Calculated properties

F atom transfer from adsorbed SiH3F to the Si-terminated CoSi2(111) surface, leaving SiH3* by harmonic transition-state theory on r2SCAN+rVV10//rev-vdW-DF2 (remark: the same calculation in rev-vdW-DF2 missed its lab check on barriers) -> log10 of the forward rate constant in s⁻¹ (200 °C) 3.7, log10 of the forward rate constant in s⁻¹ (300 °C) 5.1, log10 of the forward rate constant in s⁻¹ (400 °C) 6.2, log10 of the backward rate constant in s⁻¹ (300 °C, per site at unit coverages) -1.0, log10 of the reaction probability per collision from the gas (300 °C) -7.6
Al0.75Sc0.25N (wurtzite), La content 8.33% of cation sites, (0001) film at +2% biaxial strain, one quasi-random Al32Sc12La4N48 cell by r2SCAN+rVV10 -> effective coordination number of Al 3.9, mean bond length of Al 1.927 Å, effective coordination number of La 4.2, mean bond length of La 2.348 Å, effective coordination number of Sc 4.1, mean bond length of Sc 2.113 Å
B20 cobalt monosilicide by DFT-PBEsol (remark: not checked against measurements) -> electron-phonon coupling constant λ 0.0930, transport electron-phonon coupling constant λ_tr 0.0870, logarithmic average phonon energy ω_log 30.3 meV
Ga0.75Sc0.25N (wurtzite), Al content 16.7% of cation sites, stress-free, one quasi-random Ga28Sc12Al8N48 cell by DFT-HSE06 (remark: the same calculation in r2SCAN+rVV10 missed its lab check) -> optical permittivity perpendicular to c 5.14, optical permittivity along c 5.29
a-SiO2 surface at a coverage of 4.1 OH/nm², band of the O-H stretch of hydrogen-bonded OH bonded to Si (2 modes per cell) at the reacting site after the step O-H* + Si(nPr)(OMe)3 → O-Si(nPr)(OMe)2* + MeOH, 1.5 nm² cell by r2SCAN+rVV10 (remark: one small patch, and a learned potential made the glass; the product may have lower forms) -> mean length of the stretching bonds 0.979 Å, Cartesian force constant between the bond's two atoms (along the bond) 40.8 eV/Å², hydrogen-bond length from H to O 1.74 Å
monoclinic hafnium(IV) oxide, phosphorus incorporated on the oxygen sublattice (P_O), on the O site with 3 Hf neighbours at a mean 2.08 Å, net spin 0 μB at charge +3 and 1 μB at charge +2, in a metastable form at charge +3 by DFT-HSE06 (remark: it has rearranged away from the named sites; one charge is never the lowest (negative U); the host also self-traps holes; such energies were too low in their lab check) -> vertical emission energy if radiative (hole capture at charge +2) 0.96 eV, vertical photoionization energy (hole release from charge +3) 4.53 eV
polar orthorhombic (Pca21) HfO2 with Sn on 6.25% of the cation sites and uncompensated vacancies on 3.12% of the O sites, stress-free, one quasi-random Hf30Sn2O62 cell, uniform polarization reversal through the tetragonal structure by HSE06 on r2SCAN+rVV10 geometries (remark: the tetragonal structure is distorted) -> calculated band gap (at the transition state) 3.94 eV
near-interfacial V_O defect with one H atom added, a-Al2O3 on a-InGa3Zn2O8, 0.4 Å into the amorphous Al2O3 from interface 2 by HISS (remark: one site in one model; includes a wider rearrangement of the stack; not checked against measurements) -> binding energy (positive if bound) relative to a free H atom (charge +1 before and after) 4.48 eV
α-Al2O3 (R-3c), Rh on Al's site, net spin 0 μB at charge 0 and 1 μB at charge -1 by DD-r2SCAN (remark: such values missed their lab check) -> emission width at 0 K (electron capture at charge 0) 0.81 eV, emission width at 0 K (hole capture at charge -1) 0.80 eV
reaction Ru(CH2CHCHCH2)(CO)3(g) → Ru(s) + 4 C(s) + 3/2 CO2(g) + 3/2 CH4(g) by optB88-vdW//rev-vdW-DF2 (remark: this method missed its lab check, putting depositions too far uphill) -> electronic reaction energy -3.26 eV, reaction free energy with each gas at 1 bar (200 °C) -4.19 eV, reaction free energy with each gas at 1 bar (300 °C) -4.38 eV, reaction free energy with each gas at 1 bar (400 °C) -4.55 eV
Ge(100)-(2×1), with one H on each dimer atom, etch step (*Ge)2(*GeH)GeH + HF(g) → (*Ge)2(*GeH)GeF + H2(g) (HF replacing H), 1.28 nm² cell by HSE06-D3(BJ)//r2SCAN+rVV10 with a ωB97M-V cluster correction (remark: r2SCAN+rVV10 missed its lab check on barriers) -> activation barrier (from the adsorbed state) 1.63 eV, transition-state energy (relative to the separated reactants) 1.45 eV, reverse barrier (from the adsorbed products) 1.80 eV
Ta6Zn7 (R-3m), r2SCAN structure by DFT-HSE06 -> mean Fermi velocity 4.21 ×10⁵ m/s